Computed values

crystal	symmetry	theory	minimum optical phonon frequency ω_min at the Γ point (imaginary modes negative) [cm^-1]
ZrNiCdAl	P-6m2, No. 187	PBEsol	102.7
MnCuGa	P63/mmc, No. 194	r2SCAN	83.53